First-principles data

| compound | space group | system | method | remark | result |
|---|---|---|---|---|---|
| Mo<sub>4</sub>Mn | R-3m | - | HSE06 | not the ground state | DOS within ~0.2 eV of E<sub>F</sub> 0.686 states/eV per atom; spin polarisation in the vicinity of the Fermi level -9.09 %; highest spin moment of any atom 4.089 μ_B |
| GdHBr2 | P63/mmc | on the lattice of ErHBr2 | LDA+U | - | computed bandgap energy 2.98 eV |
| Rh<sub>2</sub>WMg | P4/mmm | +4.5% biaxial strain in the (100) plane, other dimensions held | HSE06 | - | computed bandgap energy 0.00 eV |
| ZrNbB4 | Pmmm | 1 + 1 superlattice | r2SCAN | - | enthalpy of formation -0.91 eV/atom |
| AlYScMg | F-43m | - | PBEsol | - | DOS within ~0.2 eV of E<sub>F</sub> 0.625 states/eV per atom; mean Fermi speed 3.261 10⁵ m/s; Hill shear modulus 39.81 GPa; aggregate Young's modulus Y (VRH) 98.47 GPa; second-order elastic constant C<sub>11</sub> 85.88 GPa; second-order elastic constant C<sub>12</sub> 50.60 GPa |
| ordered Mg<sub>0.75</sub>Zn<sub>0.25</sub>Se | Amm2 | +1% biaxial strain in the (010) plane | optPBE-vdW | - | energy relative to the unstrained structure 1.167 meV/atom; direction-averaged in-plane stress σ<sub>ip</sub> (positive for tension) 0.702 GPa |
| Cd4ZnS4Se | R3m | - | PBEsol | - | computed bandgap energy 1.01 eV |
| Cs2Sn2O3 | R-3m | - | r2SCAN+rVV10 | - | harmonic mean of the directional hole effective masses 0.238 mₑ |
| MgHg2Sn2Se5 | R3m | - | r2SCAN | - | DOS within ~0.2 eV of E<sub>F</sub> 0.178 states/eV per atom |
| TlAlSb<sub>2</sub> | I-42d | - | PET-MAD-S 1.6 (machine-learned potential) | - | Hill shear modulus 21.76 GPa; aggregate Young's modulus Y (VRH) 56.13 GPa; second-order elastic constant C<sub>11</sub> 63.49 GPa; second-order elastic constant C<sub>12</sub> 34.98 GPa; second-order elastic constant C<sub>13</sub> 35.35 GPa; second-order elastic constant C<sub>33</sub> 62.40 GPa |
| SnMo<sub>3</sub>Nb<sub>3</sub>Ge | R3 | - | r2SCAN+SOC | - | DOS within ~0.2 eV of E<sub>F</sub> 0.381 states/eV per atom |
| Li4Ta3NbO12 | Im-3m | - | HSE06 | - | computed minimum direct band gap 3.573 eV |
| IrNaCs<sub>2</sub>Cl<sub>6</sub> | P-3m1 | - | LDA | - | computed bandgap energy 1.83 eV |
| Sn<sub>3</sub>Ti<sub>2</sub>S<sub>7</sub>Se<sub>3</sub> | P3m1 | -1.5% uniaxial strain along [11-20] | rVV10 | doubtful: the cells may differ in a second way, such as a distortion that only some of them made, so their differences needn't come from the stated change | energy relative to the unstrained structure 1.623 meV/atom |
| HfTiSb | I4mm | on the lattice of TiNbSb | r2SCAN | - | room-temperature resistivity 42.8 micro-ohm cm |
| cesium silver bismuth bromide double perovskite | - | at 2 GPa | LDA | - | volume 31.9 Å^3/atom |
| cubic lanthanum oxyfluoride | F-43m | - | B1WC | - | computed bandgap energy 6.54 eV |
| SnAlNb<sub>6</sub> | Pm-3 | - | OFR2 | - | DOS within ~0.2 eV of E<sub>F</sub> 1.425 states/eV per atom |
| InBr<sub>2</sub>I | P6<sub>3</sub>/mmc | - | r2SCAN | - | harmonic mean of the directional hole effective masses 1.262 mₑ |
| MoTiP<sub>2</sub> | P-3m1 | - | r2SCAN | without LO-TO splitting | top zone-centre optical mode 415 cm^-1 |
| NbV<sub>4</sub>C<sub>4</sub> | I4/m | - | HSEsol+SOC | - | computed bandgap energy 0.00 eV |
| Mg<sub>5</sub>CaN<sub>4</sub> | C2 | - | PBEsol | - | compression modulus 106 GPa |
| Co<sub>4</sub>Fe<sub>3</sub>Ge | P4/mmm | at 8 GPa | rev-vdW-DF2 | - | DOS within ~0.2 eV of E<sub>F</sub> 0.863 states/eV per atom; spin polarisation in the vicinity of the Fermi level -57.10 %; highest spin moment of any atom 2.732 μ_B |
| Li<sub>4</sub>NBr | R-3m | - | LAK | - | computed bandgap energy 2.45 eV |